Ni4P4Sc3 in C2/m, no. 12, neutral Ni-on-Sc antisite defect (NiSc) (6-fold site), cell size N_atoms = 33 by LDA -> DOS near E_F (about ±0.4 eV) 0.442 states/eV per atom
As2Pd7Sc in I4/mmm, no. 139, neutral As vacancy (VAs), pure-element reservoirs, 30-atom supercell by PBEsol -> formation energy E_f 2.00 eV
Co5Te6(10-11) slab in R-3, no. 148, 10.8 Å thick film by PBEsol -> surface energy 0.72 J m⁻²
GeN2OTi(010) slab in Cc, no. 9, 6.0 Å thick film by HSE06 -> ionization energy 6.13 eV
AuBi2Pd3Sb6 in R-3, no. 148, neutral Bi-on-Au antisite defect (BiAu), cell size N_atoms = 48 by r2SCAN -> DOS near E_F (about ±0.4 eV) 0.399 states/eV per atom
rhombohedral bismuth(III) selenide in R-3m, no. 166, K substituting for Bi (KBi), 1 out of 14 by r²SCAN+D3(BJ) -> ΔE_sub 0.14 eV
KSrBrI2 in Cmcm, S substituting for Br, 25% S by r²SCAN+rVV10 -> calculated largest eigenvalue gap in the neighborhood of the Fermi level 3.231 eV, calculated E_gap (HOMO-LUMO) 0.973 eV
BrCs4F3 in Pmmm, no. 47 by LDA -> electron effective mass m* 0.38 m_e
CaLa2Mg5 in C2/m, no. 12, neutral Mg vacancy (VMg) (next to 4 Ca and 8 Mg), cell size N_atoms = 32 by r2SCAN -> DOS near E_F (about ±0.4 eV) 0.816 states/eV per atom
Sb4Se3Te3, Pb substituting for Sb (PbSb) (site 2 of 4) in a sheet, 1 out of 8 by r2SCAN -> lattice parameter along the a axis 4.173 Å, cell length b 7.226 Å, vertical distance between the top and bottom atoms 7.218 Å, average distance from the dopant site to its 6 nearest neighbors 3.063 Å, change in the in-plane area per atom 0.385 %
AlB7Sb8 in Imm2, no. 44 by HSE06 -> atomic volume 20.3 Å3/atom
CuNb8Rh7 in C2/m, no. 12, dopants far apart by r²SCAN+D3(BJ) -> DOS near E_F (about ±0.4 eV) 0.802 states/eV per atom, pairwise interaction energy ΔE_int (positive = repulsive) 0.027 eV
CsH2N in P1, no. 1, neutral Cs vacancy (VCs), cell size N_atoms = 52 by DSH (remark: doubtful: the result may have an error that comes from the set-up or the analysis) -> highest spin magnetic moment among all atomic sites 0.316 μB
As3Ti4 in I-43d, no. 220 by r2SCAN -> lattice parameter along the a axis 7.662 Å
As2MnNiSr in I-4m2, no. 119, Fe substituting for Mn (FeMn), 1 out of 5 by MACE-MPA-0 (machine-learned potential) -> ΔE_sub 0.25 eV
L12 AgCu3(111) slab, 6.4 Å thick film by r²SCAN+rVV10 (remark: doubtful: the k-mesh, or the interpolation on it, may be too coarse) -> DOS near E_F (about ±0.2 eV) 0.557 states/eV per atom
Au3Ca4Rh in R-3m, no. 166 by HSE06 -> DOS near E_F (about ±0.4 eV) 0.396 states/eV per atom
3R-tantalum diselenide, In substituting for Ta (InTa), In doping level: 14.3% by r²SCAN+D3(BJ) -> lattice parameter along the a axis 3.501 Å, length of lattice vector c 19.24 Å, average distance from the dopant site to its 6 nearest neighbors 2.751 Å, volumetric strain based on volume per atom 2.825 %
Pb5S2I6 in C2/m, sheet, 3 layers by HSE06 -> electron effective mass m* 0.39 m_e
BaFeO8S2 in P-3, no. 147, neutral interstitial Fe (Fe_{i}), pure-element reservoirs, 36-atom supercell by r2SCAN -> formation energy E_f 2.61 eV
CoRhTi4 in P4/mmm, no. 123 by r2SCAN -> lattice parameter along the a axis 3.030 Å, length of lattice vector c 9.686 Å, volumetric mass density 6.596 g/cm3, avg. NN distance r_NN 2.636 Å, minimum nearest-neighbour distance 2.603 Å
2H-gallium(II) sulfide, Fe substituting for Ga (FeGa), 1 out of 16 by r2SCAN (remark: doubtful: it includes the strain energy of another functional's geometry) -> ΔE_sub 1.69 eV
In4S3Se3 in C2 by TM -> calculated bandgap energy 0.20 eV
Br3FrSn in Pm-3m, no. 221, neutral interstitial Fr (Fr_{i}), pure-element reservoirs, 35-atom supercell by PBEsol (remark: doubtful) -> formation energy E_f -0.12 eV